{"formula": "GaP (gallium phosphide)", "case": "Gaᵢ defect, charge 0, spin 1/2, about Cs symmetry, nucleus: P with 5 Ga at 2.37 to 2.62 Å, 2.43 Å from the atom with the most spin, mean of 2 alike", "xc": "r2SCAN on HSE06 geometries", "remark": "this charge is never the stable one; the state is in doubt; the isotropic part lacks core polarization", "³¹P isotropic hyperfine interaction a_iso [MHz]": 192, "³¹P anisotropic hyperfine coupling constant b (A∥ = a + 2b) [MHz]": 7.90}